{"formula": "isolated (110)-oriented GaN slab with 10 cation planes, cut from the F-43m zinc blende structure", "case": "hkl for a 4.5 × 4.5 × 4.5 Å cell, 2×2 in-plane cell, +3 HF per face per 57 Å²", "xc": "LDA on r²SCAN+rVV10 geometries", "remark": "not checked against measurements; sensitive to the arrangement of H", "vacuum-level difference ΔE_vac between the two sides (absolute value) [eV]": 0.01}
{"formula": "amorphous ternary oxide containing gallium and zinc in a mole ratio of 5 to 1", "case": "O atom (bonded to 2 Ga and 1 Zn; 2.77 Å from the defect) at interstitial H (charge +1; as a hydroxyl; nearest metals Ga at 2.5 Å, Ga at 2.6 Å, Ga at 2.6 Å, Ga at 2.7 Å and Ga at 3.3 Å)", "xc": "HSE06 on r²SCAN geometries", "remark": "such values missed their lab check; a learned potential made the glass; includes a lasting rearrangement of the glass", "¹⁷O quadrupole coupling constant (C_Q) [MHz]": -3.64}
{"formula": "orthorhombic NiSi", "sg": "Pnma, orthorhombic", "case": "bromine interstitial migration, in its stable configuration Br displaces Si and occupies its site, along [010], where diffusion is fastest, Br2 pressure of 1 bar, dilute limit assumed, compound formation neglected", "xc": "RPBE + harmonic transition-state theory on rescaled r²SCAN geometries and vibrations", "remark": "not checked against measurements; the small cell strains the interstitial, raising its energy; the small cell strains the saddle, raising its energy; one saddle of the network is mostly a move of host atoms, with an assumed prefactor; reaching this path from the most stable site may cost more", "common logarithm of the permeability coefficient in atoms per metre per second at 100 °C": -79.7, "common logarithm of the permeability coefficient in atoms per metre per second at 400 °C": -36.4, "common logarithm of the permeability coefficient in atoms per metre per second at 800 °C": -16.4}
{"formula": "cubic GaP", "case": "complex of nitrogen substituting for phosphorus and hydrogen at an interstitial site, charge 0, spin 1/2, about C3v symmetry, nucleus: Ga with 1 H at 2.12 Å and 3 P at 2.33 Å, with the most spin", "xc": "DFT-HSE06", "local spin population from Voronoi analysis [electrons]": 0.316, "l = 0 projected spin population in the atom's PAW sphere [electrons]": 0.075, "local p-channel spin population (PAW-sphere projection) [electrons]": 0.269, "d-projected spin magnetization within the atom's PAW sphere [electrons]": 0.003}
{"formula": "ordered Hf0.5Zr0.5O2", "sg": "Pc, monoclinic", "case": "complex of carbon substituting for oxygen and lanthanum substituting for zirconium, polar orthorhombic phase, Hf and Zr in alternate (001) planes, charge -1, at a 4-fold site of O, C1 symmetry, local vibrational mode: the only one, an asymmetric Hf-C-Zr stretch", "xc": "HSE06 at r²SCAN's lattice", "remark": "its lab check passed, but had no case like this", "harmonic wavenumber [1/cm]": 873}
{"formula": "Ga2O3 with an amorphous structure", "case": "Ga atom (bonded to 4 O; to 5 O without the defect; 2.47 Å from the defect) at an O vacancy (charge 0; the missing O was bonded to 4 Ga; nearest metals Ga at 1.2 Å, Ga at 1.7 Å, Ga at 2.2 Å, Ga at 2.5 Å and Ga at 3.5 Å)", "xc": "DFT-r2SCAN", "remark": "not checked against measurements; a learned potential made the glass; with the core hole its sign may differ", "initial-state chemical shift of the Ga 1s binding energy from its mean in the defect-free film [eV]": -0.13, "initial-state contribution to the Ga 1s binding energy shift, referenced to the same atom with no defect present [eV]": 0.23}
{"formula": "orthorhombic MoN", "sg": "Pnma, orthorhombic", "case": "vacancy-assisted potassium migration, on the Mo site, paired with a V_Mo, axes b < c < a", "xc": "DFT-r2SCAN", "remark": "not checked against measurements; the perfect host can distort, which makes this less sure; a structure wasn't relaxed in its final electronic state; activation energies built on it missed their lab check", "migration energy along [010] [eV]": 2.92, "upper-bound migration barrier for diffusion in the (100) plane [eV]": 3.44, "upper bound on the 3D migration barrier [eV]": 3.73, "peak energy of the highest impurity–vacancy exchange step, measured from the most strongly bound impurity–vacancy pair [eV]": 0.07}
{"formula": "α-quartz O2Si", "sg": "P3_221, trigonal", "case": "complex of magnesium substituting for silicon and lithium at an interstitial site, charge 0, spin 1/2, about C1 symmetry, nucleus: O with 1 Si at 1.67 Å and 1 Mg at 1.99 Å, with the most spin", "xc": "DFT-HSE06", "smallest-magnitude principal value of the ¹⁷O hyperfine tensor [MHz]": 87.8, "intermediate-magnitude principal value of the ¹⁷O hyperfine tensor [MHz]": 89.0, "largest-magnitude principal value of the ¹⁷O hyperfine tensor [MHz]": -307, "core spin-polarisation contribution to A_iso(¹⁷O) [MHz]": 109}
{"formula": "reaction of ScBr3 with Si2Cl6 to form Sc(SiCl3)Br2 and SiBrCl3 in the gas phase", "xc": "transition-state theory with Eckart tunneling on ωB97M-V//ωB97X-D3(BJ)", "remark": "not checked against measurements", "base-10 logarithm of the limiting high-pressure rate constant k∞ in cm³ molecule⁻¹ s⁻¹ at 100 °C": -26.3, "base-10 logarithm of the limiting high-pressure rate constant k∞ in cm³ molecule⁻¹ s⁻¹ at 200 °C": -24.1, "base-10 logarithm of the limiting high-pressure rate constant k∞ in cm³ molecule⁻¹ s⁻¹ at 300 °C": -22.6, "base-10 logarithm of the limiting high-pressure rate constant k∞ in cm³ molecule⁻¹ s⁻¹ at 400 °C": -21.5}
{"formula": "α-Al2O3(0001) bearing 15.3 bridging OH per nm² (hydroxylated)", "case": "reaction O-AlMeCl* + N2O → O-AlCl(OMe)* + N2 (oxidant's insertion; following O-H* + AlMe2Cl → O-AlMeCl* + CH4; the grafted Al is bonded to one O and two OH of the surface), 1.37 nm² supercell", "xc": "HSE06-D3(BJ)//r²SCAN+rVV10", "remark": "not checked against measurements", "energy of adsorption of the unreacted species (exothermic taken as negative) [eV]": -0.36, "E(separated products) − E(separated reactants) [eV]": -3.54, "ΔE_rxn from separated reactants to products still adsorbed on the surface [eV]": -3.73, "E_des of the gas-phase product [eV]": 0.20}
{"formula": "gaseous SnH(NMe2)", "case": "name: (dimethylamido)hydridotin", "xc": "G0W0@ωB97X-D3(BJ)//ωB97X-D3(BJ)", "remark": "not checked against measurements", "ionization energy of occupied level 2, counted from the highest, degenerate levels grouped [eV]": 8.6, "ionization energy of occupied level 3, counted from the highest, degenerate levels grouped [eV]": 11.2, "ionization energy of occupied level 4, counted from the highest, degenerate levels grouped [eV]": 13.1, "ionization energy of occupied level 5, counted from the highest, degenerate levels grouped [eV]": 13.8, "ionization energy of occupied level 6, counted from the highest, degenerate levels grouped [eV]": 14.1, "ionization energy of occupied level 7, counted from the highest, degenerate levels grouped [eV]": 15.1}
{"formula": "CF2 adsorbed on bare Au(111)", "case": "coverage 0.86 per nm², intact", "xc": "vdW-DF2", "remark": "may include a relaxation of the slab itself; the real surface's reconstruction is left out", "shortest bond length between an C atom of the adsorbate and an Au atom of the surface [Å]": 2.20}